ordered BaZr$_{0.5}$Ti$_{0.5}$O$_3$ (No. 225), uniaxially strained by +0.5% along [110]
functional: GGA-PBEsol
lowest optical phonon at the zone centre (negative if imaginary): 106.3 cm⁻¹

CaMgHf2P4 (P4/mmm, tetragonal)
functional: r²SCAN
lowest optical phonon at the zone centre (negative if imaginary): 46.71 cm⁻¹

Ag$_3$Cu$_3$Al$_2$ (No. 25)
functional: PET-OMat-S (machine-learned potential)
lowest optical phonon at the zone centre (negative if imaginary): 75.56 cm⁻¹

ordered Sn$_{0.5}$Ge$_{0.5}$Ti$_2$O$_6$ (No. 5)
functional: SevenNet-0 (machine-learned potential)
lowest optical phonon at the zone centre (negative if imaginary): 24.22 cm⁻¹

CdTi2SiO6 (P-3m1)
functional: PET-OMat-S (machine-learned potential)
lowest optical phonon at the zone centre (negative if imaginary): -240.5 cm⁻¹

CdI2-type SnSe$_2$, (0001) in-plane biaxial strain of -1%
functional: PBE+D3(BJ)
lowest optical phonon at the zone centre (negative if imaginary): 122.3 cm⁻¹

Pb2Zr2P3Cl3 (P-6m2)
functional: GGA-PBE
lowest optical phonon at the zone centre (negative if imaginary): -52.12 cm⁻¹

Zr4NbO10 (Immm)
functional: SevenNet-l3i5 (machine-learned potential)
lowest optical phonon at the zone centre (negative if imaginary): -159.1 cm⁻¹

MnCoAlSi (No. 216), uniaxially strained by -0.75% along [111]
functional: GGA-PBE
lowest optical phonon at the zone centre (negative if imaginary): 236.8 cm⁻¹

LiBiO$_3$ (No. 148)
functional: MACE-MPA-0 (machine-learned potential)
lowest optical phonon at the zone centre (negative if imaginary): 81.99 cm⁻¹

Hf$_2$Ti$_2$NbN$_5$ (No. 107)
functional: PET-OMat-S (machine-learned potential)
lowest optical phonon at the zone centre (negative if imaginary): 74.31 cm⁻¹

MnFe$_3$ (No. 221), (001) in-plane biaxial strain of +1.5%
functional: GGA-PBEsol
remark: doubtful
lowest optical phonon at the zone centre (negative if imaginary): 142.9 cm⁻¹

Fe2MnNi9 (Cmmm)
functional: MACE-MPA-0 (machine-learned potential)
lowest optical phonon at the zone centre (negative if imaginary): 114.2 cm⁻¹

ordered Hg$_{0.5}$Zn$_{0.5}$S (No. 160)
functional: DFT-LDA
lowest optical phonon at the zone centre (negative if imaginary): 37.24 cm⁻¹

ZrSnS$_4$ (No. 10), uniaxially strained by +1% along [001]
functional: PET-OMAD-S+D3(BJ) (machine-learned potential)
lowest optical phonon at the zone centre (negative if imaginary): 56.16 cm⁻¹

As$_2$S$_3$, nanosheet, uniaxially strained in-plane by +2%, normal to a shortest lattice vector
functional: PET-MAD-S 1.6 (machine-learned potential)
remark: doubtful: it relaxed to a cell whose proportions differ from the given one's by over 8%
lowest optical phonon at the zone centre (negative if imaginary): 35.36 cm⁻¹